* amorphous HfO2 surface with an OH density of 6.7 nm⁻², reaction [C2H3O2]* + Hf(NEtMe)4 → NEtMe* + [C2H3O2]Hf(NEtMe)3* (Hf(NEtMe)4 = tetrakis(ethylmethylamido)hafnium) at a full inhibitor layer of acetic acid (bound by AcOH + OH* → C2H3O2* + H2O; 6.7 per nm²), less one molecule per cell,, 1.19 nm² cell, gas at 10 Pa: transition-state theory on rev-vdW-DF2//r2SCAN+rVV10 (remark: not checked against measurements; an unconfirmed saddle; crowded by its periodic images; one patch of a glass that a learned potential made; with estimated vibrations) log10 of the surface reaction rate constant relative to the adsorbed state, k in s⁻¹, T = 250 °C -5.9
* the gas-phase dissociative electron attachment e⁻ + BiO → Bi⁻ + O: PBE0-D3(BJ)//ωB97X-D3(BJ) (remark: not checked against measurements) 0 K thermochemical threshold energy 2.35 eV
* β-Ga2O3 (C2/m) with S on 2.78% of the O sites (1.6×10²¹ cm⁻³), periodic array of neutral dopants, site beside 3 Ga (1 of them tetrahedral), at the undoped r2SCAN lattice, no spin-orbit coupling: HSE06 on r2SCAN geometries (remark: not checked against measurements; the valence band edge is ill-defined) calculated mean energy of the lowest impurity band in the gap (above the valence band edge) 0.10 eV, calculated bottom of the lowest impurity band in the gap (above the valence band edge) 0.02 eV, calculated top of the lowest impurity band in the gap (above the valence band edge) 0.35 eV, filling of the lowest impurity band in the gap 100 %, share on S of the lowest impurity band in the gap 22 %, share on S's neighbors of the lowest impurity band in the gap 9 %
* amorphous InGaZnO4 of low density (5.24 g/cm³), O atom (bonded to 4 In; to 3 In without the defect; 3.99 Å from the defect) at interstitial H (charge -1; as a hydroxyl; nearest metals Ga at 2.5 Å, In at 2.6 Å, In at 2.8 Å, In at 2.8 Å and In at 3.1 Å): r2SCAN (remark: such values missed their lab check; a learned potential made the glass; metals trap two of the electrons, and in HSE06 such forms are almost never as stable as charge +1) ¹⁷O NMR quadrupolar coupling parameter C_Q 3.81 MHz, asymmetry η_Q of the quadrupole coupling tensor 0.61
* reaction IrCp(CO)2* → Ir(cyclo[CCHCHCHCH])(CO)2* + H* on Ir(111): optB88-vdW//rev-vdW-DF2 (remark: this method puts whole depositions too far uphill) ΔE_r (each adsorbed species calculated separately) -0.29 eV
* 4H-carborundum, cobalt-on-silicon substitution, 4H polytype, charge -1, spin 2, on the hexagonal site of Si, about Cs symmetry, nucleus: C with 4 Si at 1.87 to 1.89 Å, 4.75 Å from the atom with the most spin, mean of 4 alike: PBEsol on HSE06 geometries (remark: the ground state is unsure; not a gapped ground state in this method) isotropic ¹³C hyperfine coupling constant 2.35 MHz, ¹³C anisotropic hyperfine parameter b (A∥ = a + 2b) 0.80 MHz, N↑ − N↓ in the atom's Voronoi cell 0.024 electrons
* reaction COH* → OH* + C* on N-terminated ε-TaN(10-11): harmonic transition-state theory on rev-vdW-DF2 (remark: this method missed its lab check on barriers) log10 of the rate constant of the forward reaction in s⁻¹ at 200 °C 5.6, log10 of the rate constant of the forward reaction in s⁻¹ at 300 °C 6.9, log10 of the rate constant of the forward reaction in s⁻¹ at 400 °C 7.8, log10(k_rev/s⁻¹) at 300 °C, per site at unit coverages -4.5
* amorphous Ta2O5 surface with an OH density of 4.7 nm⁻², reaction Mo(C6H6)2 → Mo(C6H6)* + C6H6, 1.27 nm² cell: r2SCAN+rVV10 (remark: a structure isn't fully relaxed; one patch of a glass that a learned potential made; the slab has a lower form) Mo-O distance of the bond formed in the reaction, in the product geometry 2.09 Å
* gaseous BOBr, name: bromooxoboron: ωB97X-D3(BJ) Hirshfeld charge on B 0.28 e, Hirshfeld charge on O -0.36 e, Hirshfeld charge on Br 0.07 e
* monoclinic gallium sesquioxide, pair made of a nitrogen-on-oxygen substitution and a carbon-on-oxygen substitution, charge +3, at a 3-fold site of O, C1 symmetry, local vibrational mode: the highest of 2, shared by the defect's C and N: r2SCAN (remark: the structure may be metastable in r2SCAN) proportion of the vibrational mode's kinetic energy localised on the carbon of the defect 0.56, proportion of the vibrational mode's kinetic energy localised on the nitrogen of the defect 0.43
* (111)-oriented TiN with O on every N site of the next growth layer and H attached to one of every three such O atoms, C atom (bonded to 3 H and In; one of 3 alike) of intact adsorbed InMe3, coverage 1.08 per nm²: RPBE ΔSCF on r2SCAN+rVV10 geometries (remark: not checked against measurements; an idealized termination; the hole is probably overscreened in this small cell) C 1s binding energy shift with respect to C bound to 3 H and one In in gaseous trimethylindium after addition of the adsorbate-free substrate's work function -1.85 eV
* the gas-phase reaction InEt3 → InEt2 + Et: CCSD(T)//PBE0-D3(BJ) (remark: not checked against measurements) bond dissociation enthalpy (BDE) at 298 K 241.6 kJ/mol
* amorphous 2:2:1 indium-gallium-zinc oxide, O atom (bonded to 1 In and 2 Ga at 1.80 to 2.17 Å) (the higher in coupling of 2 such), defect-free, quenched sample 3: HSE06 on r2SCAN geometries (remark: such values missed their lab check; a learned potential made the glass) ¹⁷O NMR quadrupolar coupling parameter C_Q 5.23 MHz
* adsorbed P2 on Mo(110): rev-vdW-DF2 (remark: this method missed its lab check; some starts fell apart, so it may be short-lived) formation energy referenced to gas-phase PH3 and H2 -3.46 eV
* isolated neutral Zr–Ba atom pair, lowest electronic state found: scalar-relativistic r2SCAN E(HOMO) at a distance of 0.8 Å -3.56 eV, E(HOMO) at a distance of 0.9 Å -2.93 eV, E(HOMO) at a distance of 1 Å -3.50 eV, E(HOMO) at a distance of 1.1 Å -3.65 eV, E(HOMO) at a distance of 1.2 Å -4.23 eV, E(HOMO) at a distance of 1.3 Å -3.86 eV
* surface reaction Ti(CH3C(CH2)CH3)I3(ads) → TiI3(ads) + CH3C(CH2)CH3(ads) on Al-terminated γ-TiAl(110): harmonic transition-state theory on rev-vdW-DF2 (remark: this method missed its lab check on barriers; only an estimate, as no saddle converged) log10 of the rate constant of the forward reaction in s⁻¹ at 200 °C 11.3, log10 of the rate constant of the forward reaction in s⁻¹ at 300 °C 11.8, log10 of the rate constant of the forward reaction in s⁻¹ at 400 °C 12.2, log10(k_rev/s⁻¹) at 300 °C, per site at unit coverages 7.2